Calculated properties

hexagonal CsTa₃Se₃ [P6₃/m] by r²SCAN -> site magnetic moment (max.) 0.39 μ_B, saturation magnetic polarisation J_s 0.00 T, magnitude of the spin polarisation P at the Fermi energy 0.00 %, E(lowest non-FM order) − E(FM) -33 meV per magnetic atom
orthorhombic KGd₂ONI₂ [Cmme] by r2SCAN+rVV10 -> site magnetic moment (max.) 6.82 μ_B, saturation magnetic polarisation J_s 0.00 T, E(lowest non-FM order) − E(FM) -8.9 meV per magnetic atom
Pd43Se6 [Cmm2] by r2SCAN+rVV10 (remark: the magnetic order is undecided) -> site magnetic moment (max.) 0.45 μ_B, saturation magnetic polarisation J_s 0.15 T, magnitude of the spin polarisation P at the Fermi energy 45 %, E(lowest non-FM order) − E(FM) 0.0 meV per magnetic atom
triclinic Mn₄O₄(HF)₂(H₅O₂)(OH)₄F₅ [P1̄] by r2SCAN+rVV10 -> site magnetic moment (max.) 2.42 μ_B, saturation magnetic polarisation J_s 0.00 T, E(lowest non-FM order) − E(FM) -10 meV per magnetic atom
orthorhombic Zr₂Ru₅Ga₂ [Cmcm] by r²SCAN (remark: the magnetic order is undecided) -> site magnetic moment (max.) 0.36 μ_B, saturation magnetic polarisation J_s 0.05 T, magnitude of the spin polarisation P at the Fermi energy 42 %, E(lowest non-FM order) − E(FM) 0.0 meV per magnetic atom
cubic Mn₂In₂O₇ [Fd3̄m] by r²SCAN -> site magnetic moment (max.) 2.55 μ_B, saturation magnetic polarisation J_s 0.61 T, E(lowest non-FM order) − E(FM) 9 meV per magnetic atom
HfFe6Si6 [Immm] by r²SCAN -> site magnetic moment (max.) 2.24 μ_B, saturation magnetic polarisation J_s 0.00 T, magnitude of the spin polarisation P at the Fermi energy 0.00 %, E(lowest non-FM order) − E(FM) -10 meV per magnetic atom
tetragonal CsGdIr₄Si₄ [P4/mmm] by r²SCAN -> site magnetic moment (max.) 7.11 μ_B, saturation magnetic polarisation J_s 0.00 T, magnitude of the spin polarisation P at the Fermi energy 0.00 %, E(lowest non-FM order) − E(FM) -10 meV per magnetic atom
triclinic CrZr₃₀TiO₁₅N₃₃ [P1] by r²SCAN (remark: the magnetic order is undecided) -> site magnetic moment (max.) 0.89 μ_B
orthorhombic copper germanate [Pmma] by r2SCAN+U+rVV10 -> site magnetic moment (max.) 0.73 μ_B, saturation magnetic polarisation J_s 0.00 T, E(lowest non-FM order) − E(FM) -14 meV per magnetic atom
KBiNiTeO6 [Pc] by r2SCANh -> site magnetic moment (max.) 1.71 μ_B, saturation magnetic polarisation J_s 0.00 T, E(lowest non-FM order) − E(FM) -14 meV per magnetic atom
Co5MnAu6O12 [C2/m] by r2SCAN+U -> site magnetic moment (max.) 3.43 μ_B, saturation magnetic polarisation J_s 0.00 T, E(lowest non-FM order) − E(FM) -5 meV per magnetic atom
cubic MnIr₄Ga₃ [Fd3̄m] by r²SCAN -> site magnetic moment (max.) 3.87 μ_B, saturation magnetic polarisation J_s 0.48 T, magnitude of the spin polarisation P at the Fermi energy 42 %, E(lowest non-FM order) − E(FM) 19.1 meV per magnetic atom
tetragonal Os₂ZnGa₂ [I4/mmm] by r²SCAN (remark: the magnetic order is undecided) -> site magnetic moment (max.) 0.08 μ_B, saturation magnetic polarisation J_s 0.03 T, magnitude of the spin polarisation P at the Fermi energy 19 %, E(lowest non-FM order) − E(FM) 0.0 meV per magnetic atom
tetragonal Zn₃MoS₄ [P4̄2m] by HSE06 (remark: the magnetic order is undecided) -> site magnetic moment (max.) 2.41 μ_B, saturation magnetic polarisation J_s 0.00 T, E(lowest non-FM order) − E(FM) -32 meV per magnetic atom
triclinic Ba₇Ca₈Ni(O₂)₁₆ [P1] by PBE0 (remark: the magnetic order is undecided) -> site magnetic moment (max.) 1.67 μ_B, saturation magnetic polarisation J_s 0.03 T